Simulation summary

## tetragonal RbSrI2Cl (No. 123)
r²SCAN shifted to the HSE06 gap+SOC results
direct-transition absorption onset at α = 1 × 10⁴ cm⁻¹: 4.67 eV
calculated absorption onset relative to the band gap: 0.25 eV
direct-transition absorption onset at α = 10 × 10⁴ cm⁻¹: 5.36 eV
direct absorption coefficient at 589 nm: 0.00 per μm
ideal solar cell efficiency for a 0.5 μm thick absorber with direct absorption only: 0.0 %

## monoclinic ScGeF7 (No. 11)
r²SCAN shifted to the HSE06 gap results
direct-transition absorption onset at α = 1 × 10⁴ cm⁻¹: 8.28 eV
calculated absorption onset relative to the band gap: 0.39 eV
direct-transition absorption onset at α = 10 × 10⁴ cm⁻¹: 8.72 eV
direct absorption coefficient at 589 nm: 0.00 per μm
ideal solar cell efficiency for a 0.5 μm thick absorber with direct absorption only: 0.0 %

## orthorhombic ZnSeO3 (zinc selenite) (No. 61)
r²SCAN shifted to the HSE06 gap results
direct-transition absorption onset at α = 1 × 10⁴ cm⁻¹: 5.80 eV
calculated absorption onset relative to the band gap: 0.01 eV
direct-transition absorption onset at α = 10 × 10⁴ cm⁻¹: 6.00 eV
direct absorption coefficient at 589 nm: 0.00 per μm
ideal solar cell efficiency for a 0.5 μm thick absorber with direct absorption only: 0.0 %

## monoclinic C6H9Cl3O3 (No. 4)
r²SCAN+rVV10 shifted to the HSE06 gap results
direct-transition absorption onset at α = 1 × 10⁴ cm⁻¹: 6.28 eV
calculated absorption onset relative to the band gap: 0.05 eV
direct-transition absorption onset at α = 10 × 10⁴ cm⁻¹: 7.04 eV
direct absorption coefficient at 589 nm: 0.00 per μm
ideal solar cell efficiency for a 0.5 μm thick absorber with direct absorption only: 0.0 %

## monoclinic RbCaPO4 (No. 11)
r²SCAN shifted to the HSE06 gap results
direct-transition absorption onset at α = 1 × 10⁴ cm⁻¹: 7.56 eV
calculated absorption onset relative to the band gap: 0.80 eV
direct-transition absorption onset at α = 10 × 10⁴ cm⁻¹: 8.32 eV
direct absorption coefficient at 589 nm: 0.00 per μm
ideal solar cell efficiency for a 0.5 μm thick absorber with direct absorption only: 0.0 %

## CuFe2(AsO4)2(OH)2 (P-1)
r²SCAN+U shifted to the HSE06 gap results
direct-transition absorption onset at α = 1 × 10⁴ cm⁻¹: 4.31 eV
calculated absorption onset relative to the band gap: 0.41 eV
direct-transition absorption onset at α = 10 × 10⁴ cm⁻¹: 4.42 eV
direct absorption coefficient at 589 nm: 0.00 per μm
ideal solar cell efficiency for a 0.5 μm thick absorber with direct absorption only: 0.0 %

## monoclinic C3H5N13O2 (No. 15)
r²SCAN+rVV10 shifted to the HSE06 gap results
direct-transition absorption onset at α = 1 × 10⁴ cm⁻¹: 4.58 eV
calculated absorption onset relative to the band gap: 0.00 eV
direct-transition absorption onset at α = 10 × 10⁴ cm⁻¹: 4.68 eV
direct absorption coefficient at 589 nm: 0.00 per μm
ideal solar cell efficiency for a 0.5 μm thick absorber with direct absorption only: 0.0 %

## trigonal BaMg2MnH8 (No. 164)
r²SCAN shifted to the HSE06 gap results
direct-transition absorption onset at α = 1 × 10⁴ cm⁻¹: 3.03 eV
calculated absorption onset relative to the band gap: 0.19 eV
direct-transition absorption onset at α = 10 × 10⁴ cm⁻¹: 4.53 eV
direct absorption coefficient at 589 nm: 0.00 per μm
ideal solar cell efficiency for a 0.5 μm thick absorber with direct absorption only: 2.9 %